AgGaP2Se6 [P-31c], O substituting for Se | r2SCAN+rVV10 with HSE06 band edges | ε(+1/0) − E_v: 0.11 eV | donor ionization energy (+1/0): 1.25 eV
Ir, diffusion of the Mg_Ir-Va_Ir complex | r²SCAN | energy barrier for three-dimensional migration: 2.68 eV | highest saddle-point energy for solute jumps: 0.80 eV | activation energy of diffusion: 4.35 eV | vacancy formation energy (E_vf): 1.58 eV | E_bind of the vacancy-impurity complex (attractive if > 0): -0.09 eV
YbPdPb [P-62m], (10-10) surface, ending in YbPdPb over Pb and, on the other side, ending in Pb over Pd | r²SCAN | averaged surface energy E_surf: 0.97 J/m^2 | mean direction-averaged surface stress (tensile positive): 0.9 N/m
WMn2B4 [Immm], (112) surface, ending in B over MnB | r²SCAN | surface energy: 1.9 J/m^2
ScMn4Al8 [I4/mmm], (101) slab, top layer half a plane of Al, then Al and Mn2Al2 and, on the other side, top layer half a plane of Al, then ScMn2Al2 | r²SCAN | averaged surface energy E_surf: 1.68 J/m^2 | mean direction-averaged surface stress (tensile positive): 0.2 N/m
Ca(N3)2 [Fddd], (011) slab, top layer N, then N, N and Ca, from the bulk band edges | HSE06 | EA: 2.6 eV
Sc8RhPd2 [C2/m], (001) surface, ending in Sc over ScPd | r²SCAN | Δz of surface Sc (positive away from the slab center): -0.18 Å
perovskite CaZrS3, Li substituting for Ca | DD-RSH-CAM | ε(+1/−1) − E_v: 0.70 eV | E_c − ε(+1/−1): 1.52 eV
δ-TaN [Fm-3m], dilute O substituting for N | r²SCAN (remark: with a chemical potential of -1.9 eV for the replaced atom) | solution energy referenced to the solute's elemental chemical potential: -3.41 eV
BiSb3Te6 [R-3m], Te diffusion via vacancies, ion charge: -2, path: the easiest that leads in all three directions | r2SCAN+rVV10 on a learned potential's paths | energy barrier for 3D migration: 1.25 eV
tetragonal BaTiO3, Ni substituting for Ti, in the growth regime where the defect forms most readily | r2SCAN with HSE06 band edges (remark: further charges may be stable; By its imaginary polar vibration the perfect crystal would distort at 0 K, and these numbers are for the undistorted form) | E_form at the VBM (q = 0): 1.46 eV | E_form at the VBM (q = -1): 2.45 eV | E_form at the VBM (q = -2): 3.40 eV
PbUO4 [Pbcm], U-on-Pb antisite defect | r2SCAN with HSE06 band edges (remark: further charges may be stable) | ε(+1/−1) − E_v: 1.83 eV | E_c − ε(+1/−1): 1.30 eV | ε(−1/−2) − E_v: 1.99 eV | E_c − ε(−1/−2): 1.15 eV